Formula & Space group & System & Method & Li solution energy E_sol [eV] & Li dissolution enthalpy under solute-saturated conditions [eV] & Volume change per Li solute atom [Å^3] \\
\hline
ZrTi5C3 & C2/m & dilute Li solute & DFT-r2SCAN & 2.00 & 2.00 & 3.1 \\
monoclinic Fe3 Ir2 & C2/m & Li as a dilute alloying solute & DFT-r2SCAN & 0.11 & 0.45 & -0.1 \\
hexagonal N1 Si3 Ta5 & P6_3/mcm & Li as a dilute alloying solute & DFT-r2SCAN & -0.31 & 1.00 & -4.1 \\
orthorhombic Co4 Ir3 & Immm & Li as a dilute alloying solute & DFT-r2SCAN & -0.16 & 0.63 & 1.1 \\